[r²SCAN+rVV10] γ-PdCl2 (P21/c), sheet, 4 layers: electron affinity = 5.7 eV
[HISS+SOC] RbNa4I5 (C2/m), (100) surface, 13.4 Å film: electron affinity = 2.3 eV
[HISS] ordered GeS₀.₄Se₀.₂Te₀.₄(010) (Cm), 7.9 Å film: electron affinity = 4.3 eV
[r2SCAN] anti-CdCl2-type Cs2O (R-3m), (11-20) surface, 8.3 Å film: electron affinity = 1.0 eV [measured: Cs2O (R-3m): electron affinity 0.6 eV]